{"compound": "MoF* → Mo* + F* on Mo(110)", "method": "optB88-vdW//rev-vdW-DF2", "remark": "the same calculation in rev-vdW-DF2 missed its lab check", "activation barrier from the adsorbed reactant [eV]": 0.55}
{"compound": "reaction N2H4* → 2 NH2* on Ru(0001) precovered with 1.3 PhEt per nm²", "system": "1.59 nm² cell, PhEt: ethylbenzene", "method": "RPBE//rev-vdW-DF2", "activation barrier from the adsorbed reactant [eV]": 0.32, "reverse activation barrier from the separately adsorbed products [eV]": 1.98}
{"compound": "surface reaction C2H4(ads) → CH2CH(ads) + H(ads) on the Mo/N-terminated (001) plane of β-Mo2N", "method": "optB88-vdW//rev-vdW-DF2", "remark": "the same calculation in rev-vdW-DF2 missed its lab check", "activation barrier from the adsorbed reactant [eV]": 0.59, "energy of the transition state relative to the gas-phase reactant [eV]": -0.82}
{"compound": "the reaction Rh(CH2CHCH)* → Rh* + CH2CHCH* on Rh(111)", "method": "rev-vdW-DF2", "remark": "this method missed its lab check", "activation barrier from the adsorbed reactant [eV]": 0.57}
{"compound": "N2* → 2 N* on NH-precovered Ir(111) (7.8 NH/nm²)", "system": "1.03 nm² cell", "method": "r2SCAN+rVV10//rev-vdW-DF2", "remark": "the same calculation in rev-vdW-DF2 missed its lab check on clean surfaces' barriers; the layer rearranges into a higher form than its reference, and a lower one may exist", "activation barrier from the adsorbed reactant [eV]": 3.66, "reverse activation barrier from the separately adsorbed products [eV]": 2.08, "energy of the transition state relative to the gas-phase reactant [eV]": 3.06, "energy of the transition state less that on the clean surface, both relative to the gas [eV]": 1.26}
{"compound": "F transfer from adsorbed SiH3F to the Si/Ti-terminated C54-TiSi2(131) surface (unit cell with a < b < c) to give SiH3* and F*", "method": "rev-vdW-DF2", "remark": "this method missed its lab check", "activation barrier from the adsorbed reactant [eV]": 0.22, "energy of the transition state relative to the gas-phase reactant [eV]": -1.09}
{"compound": "the reaction Cu(hfac)2* → Cu(hfac)* + hfac* on Cu(111)", "system": "hfac: hexafluoroacetylacetonate", "method": "RPBE//rev-vdW-DF2", "remark": "the reactant is unbound in this method, so this means little", "activation barrier from the adsorbed reactant [eV]": 0.04}